Calculated properties

the gas-phase reaction Si(CH3)3(NHSi(CH3)3) + Si(NH2)(OSiH3)3 → Si(CH3)3(NHSi(OSiH3)3) + Si(CH3)3(NH2) (second reactant: a molecular model of an amino group on oxide; surface modeled: silicon oxynitride) was studied in ωB97X-D3(BJ), where its entropy of reaction at 298 K and 1 bar equals -8.9 J/(mol K) and its zero-point energy difference (products minus reactants) equals 0.0 kJ/mol.

Within DFT-LDA, TiO2 (rutile) ((110) film at +3% biaxial strain, space group Ima2, the ideal rutile cell's axes a ≤ b) (remark: the same calculation in PBEsol on the r2SCAN+rVV10 structure missed its lab check) is found to have a clamped-ion permittivity ε∞,a of 6.99, a relative permittivity at optical frequencies for E ∥ b of 6.99 and a c-axis electronic dielectric constant of 8.38.

gaseous GeH3(NH2)⁺ (doublet, cation of: aminogermane) was studied in ωB97X-D3(BJ), where its largest H–Ge–N bond angle equals 101 degrees.

AgYSb2 (space group P4/nmm) (r2SCAN lattice parameters and atomic positions) was studied in r2SCAN + spin-orbit coupling + Boltzmann transport with a constant mean free path (remark: not checked against measurements), where its three-axis average of the transverse orbital MR at a field-mean free path product of 100 T nm equals 3.8 %, its three-axis average of the transverse orbital MR at a field-mean free path product of 1000 T nm equals 93 %, its ordinary (orbital) longitudinal magnetoresistance averaged over three axes at a field–mean-free-path product of 100 T nm equals 2.5 % and its ordinary (orbital) longitudinal magnetoresistance averaged over three axes at a field–mean-free-path product of 1000 T nm equals 33 %.

Within HSE06 hybrid DFT, an O vacancy holding one H in amorphous In-Ga-Zn oxide (In:Ga:Zn = 1:2:1) (mean over 3 sites with 1 In + 2 Ga + 1 Zn around the site, Fermi level at the conduction band minimum, against ½O2 and ½H2) (remark: a learned potential made the glass; not checked against measurements) is found to have a formation energy in charge state +1 of 3.36 eV.

The reaction SiH4(g) + H* → SiH3* + H2(g) (exchange with a surface group; the molecule's Si atom gives one of its own H atoms to the leaving group, and takes the surface's) at a surface Si atom on H-covered Si(111) (1.15 nm² surface cell) was studied in r2SCAN+rVV10 (remark: not checked against measurements), where its Ea (relative to the adsorbed state) equals 2.37 eV, its saddle-point energy relative to the separated reactants equals 2.25 eV, its reverse barrier height with respect to the products in their adsorbed state equals 2.45 eV and its Ea,overall incl. desorption (largest energy increase from any state to a later one) equals 2.37 eV.

Within DFT-LDA, perovskite SrTiO3:La,Al (1 La_Sr + 1 Al_Ti per 4 f.u.) (lowest arrangement found, (111) film at -2% biaxial strain, space group P1, pseudocubic axes a ≤ b ≤ c) (remark: the same calculation in r2SCAN+rVV10 missed its lab check; for one orientation of the dopants; the cell is polar, so this may be a frozen ferroelectric's response; r2SCAN+rVV10 missed a lab check of how strain shifts anatase's soft mode; omits the quantum motion that keeps real SrTiO3 non-polar) is found to have a soft-mode frequency along the a axis of 181 cm⁻¹, a wavenumber of the soft transverse optical phonon polarised along b of 146 cm⁻¹, a soft-mode frequency along the c axis of 192 cm⁻¹, a ratio of the soft-mode dielectric strength to the ionic permittivity along a of 0.37, a ratio of the soft-mode dielectric strength to the ionic permittivity along b of 0.48 and a Δε_soft/ε_ion along c of 0.46.

Ta(NMe2)5 adsorbed on hydroxylated monoclinic ZrO2(-111), with 4.5 bridging OH per nm² (undissociated, 0.75 molecules/nm²) was studied in RPBE-D3//r2SCAN+rVV10 (remark: not checked against measurements; at best metastable, as a reacted form is lower in r2SCAN+rVV10; a bond of the surface opens), where its ΔE_ads (negative means binding) equals -1.34 eV.

the transfer of one hydrogen atom from AlH(CH3)2* to the surface, leaving Al(CH3)2*, on Al/Sc-terminated Al3Sc(111) at an initial coverage of 16.4 Al* per nm² (surface cell area 1.16 nm²) was studied in r2SCAN+rVV10//rev-vdW-DF2 (remark: this method puts whole depositions too far uphill; the surface itself rearranges; the layer rearranges into a lower form than its reference; an adsorbed state may be short-lived), where its ΔE of reaction with adsorbates at infinite separation equals 0.34 eV.

a free pair of neutral molybdenum and ruthenium atoms (head-on approach along the lowest potential curve found, at the stated c.m. energy) was studied in scalar-relativistic PBE0 (remark: not checked against measurements), where its closest-approach distance at 1 eV equals 1.654 angstrom, its closest-approach distance at 3 eV equals 1.600 angstrom, its closest-approach distance at 10 eV equals 1.484 angstrom, its closest-approach distance at 30 eV equals 1.326 angstrom, its closest-approach distance at 100 eV equals 1.111 angstrom and its closest-approach distance at 300 eV equals 0.903 angstrom.

Within r2SCAN meta-GGA, interstitial C at the coincidence interface of Si-terminated CoSi2(111) with N-terminated wurtzite AlN(000-1) (solute coverage 1 atom per 1.10 nm², 9:13 coincidence cell, 13.9° rotation, AlN strained 0.7% and 0.7%) (remark: this method missed its lab check; an idealized interface, with no sites tried inside the AlN; the conductor would break within itself first) is found to have a solute-induced change in the work of separation per solute atom in the Rice-Wang model, solute on the CoSi2 side after fracture (negative = embrittling) of 0.96 eV and a change in work of separation per unit area, solute on the CoSi2 fracture surface of 0.14 J m⁻².

perovskite-type SrHfO3 with 1 Sr on the Hf sublattice and 1 vacancy on the O sublattice per 8 formula units (lowest-energy configuration found, zero stress, space group P1, pseudocubic axes with a ≤ b ≤ c) was studied in PBEsol on r2SCAN+rVV10 geometries (remark: this method missed its lab check), where its clamped-ion permittivity ε∞,a equals 4.33, its relative permittivity at optical frequencies for E ∥ b equals 4.30 and its c-axis electronic dielectric constant equals 4.28.

dissociative splitting of Si2(ads) to 2 Si(ads) over Al-terminated Al3Ti (110) was studied in harmonic transition-state theory on optB88-vdW//rev-vdW-DF2 (remark: the same calculation in rev-vdW-DF2 missed its lab check on barriers), where its log10 of the forward rate coefficient in s⁻¹ at 200 °C equals 10.2, its log10 of the forward rate coefficient in s⁻¹ at 300 °C equals 10.7, its log10 of the forward rate coefficient in s⁻¹ at 400 °C equals 11.0 and its log10 of the reverse reaction rate per site in s⁻¹ at unit coverages and 300 °C equals 8.9.

Within r2SCAN-D4//PBE0-D3(BJ), the gas-phase reaction BiMe3 + NH3 → BiMe2(NH2) + CH4 (remark: not checked against measurements) is found to have a ΔrH(298 K) of -14.3 kJ/mol.

Hf-for-Zr substitution at the (100)-plane 180° ferroelectric domain wall in o-phase (Pca2_1) Hf0.5Zr0.5O2 (with the tetragonal pattern reversed and the polar layers in register, cations ordered in planes that alternate along c, charge 0, defect at (0.5, 0, 0.5) of the non-polar parent's cell, one defect per 51 Å² of wall) was studied in r2SCAN+rVV10, where its d_min(Hf) at the lowest-energy domain-wall site equals 2.03 angstrom, its Bader charge of Hf at its most stable site at the domain wall equals 2.74 e, its smallest Hf bond length, lower-energy domain equals 2.03 angstrom and its Hf Bader charge in the more stable domain equals 2.73 e.

Within ωB97M-V/SMD//B3LYP-D4, the third transition state in the aqueous cleavage of the Si-O bond of Si(OH)3-OTi(OH)3 (a cluster model of a silicate of Ti) by HF with H3O⁺ (3 further explicit waters, etchant at 1 mol/L, its parts already together, associative path; at this point: H transfer) is found to have a bond order (Wiberg) of the Si–O linkage to the departing fragment of 0.48, a partial charge on the central Si from IAO population analysis of 1.93 e and an IAO atomic charge on the departing O atom of -0.83 e.